Computed values

nickeline (nickel arsenide), (112̄0) slab, 7.3 Å thick by DFT (PBE) → D(E) averaged from about 0.4 eV below to about 0.4 eV above E_F 0.635 states/eV per atom
InAl₅As₂P₄ (space group P1) by GFN1-xTB (tight binding) → bulk modulus 67 GPa
Ga₂AsSb (space group P3m1), (112̄0) slab, 4.2 Å thick by hybrid DFT (HSE06) → calculated bandgap energy 2.19 eV [observed: bulk GaAs0.5Sb0.5 (alloy, F-43m): band gap = 0.81 eV]
Zn₅Ca (space group P6/mmm) by DFT (PBE) → ρ 5.689 g/cm³, mean distance to the closest neighbouring atom 2.707 Å, cell length a 5.423 Å, unit-cell edge length c 4.206 Å, average distance from Zn to its 6 nearest neighbors 2.640 Å [observed: a = 5.4, c = 4.22 Å (Zn5Ca type)]
Pb₂ZrTiO₆ (PZT 50/50) (space group P4mm), Bi-for-Pb substitution (site 2 of 2), sublattice concentration 1/8 by DFT (LDA) (remark: doubtful) → total magnetization of the cell 0.000 Bohr magnetons, largest atomic spin magnetic moment 0.000 Bohr magnetons
Bi2ZrWO8 (space group C2), neutral Bi vacancy (site 2 of 2), 24-atom cell, from the pure elements by DFT (PBEsol) (remark: doubtful) → energy of formation 6.91 eV
SiGeN₂O (space group P2₁) by DFT (LDA) (remark: doubtful: it includes the strain energy of another functional's geometry) → ΔH_f -1.44 eV per atom
CsCl-type iron monoaluminide, (110) slab, 6.2 Å thick by DFT (r2SCAN) → D(E) averaged from about 0.2 eV below to about 0.2 eV above E_F 0.798 states/eV per atom, spin polarization near E_F -55.44 %, largest atomic spin magnetic moment 2.411 Bohr magnetons
Cd4TeS3 (space group P-43m) by Stillinger-Weber (force field) → G_Hill 33.65 GPa, modulus of elasticity (Hill average) 84.04 GPa, formation energy referenced to the F4̄3m phases of CdTe and CdS 33.92 meV/atom, ν (Hill average) 0.249, longitudinal wave speed c_L in a polycrystal 4.406 km/s, polycrystalline shear wave velocity 2.548 km/s
MoN, (11-20) film, about 9 Å thick by DFT (PBEsol) → D(E) averaged from about 0.2 eV below to about 0.2 eV above E_F 0.632 states/eV per atom
W₂SeTe₃ (space group Pm), Nb-for-W substitution (site 2 of 4), doped with 12.5% niobium by PBE+D3(BJ) → D(E) averaged from about 0.4 eV below to about 0.4 eV above E_F 0.326 states/eV per atom
In₂Mg (space group C2/m) by r2SCAN+rVV10 → D(E) averaged from about 0.4 eV below to about 0.4 eV above E_F 0.375 states/eV per atom
TiGe2O6 (space group C2), (001) surface, 5.9 Å film by DFT (PBE) → mean distance to the closest neighbouring atom 1.715 Å, height difference between the highest and lowest nuclei in the film 4.656 Å, smallest interatomic separation 1.646 Å
Al₂Ni₄CoSi₃ (space group Amm2) by MACE-MPA-0 (machine-learned potential) → max. Γ phonon freq. (computed cell) 360.6 cm-1, formation energy referenced to the Cmmm phases of CoNi₄Al₅ and CoNi₄Si₅ -46.12 meV/atom
GaIn₅Sb₅As (space group Cm) by DFT (r2SCAN) → formation energy referenced to the Cm phases of In₅GaAs₆ and In₅GaSb₆ 22.64 meV/atom
MoPI (space group P6₃mc) by r2SCAN+rVV10 → calculated bandgap energy 0.00 eV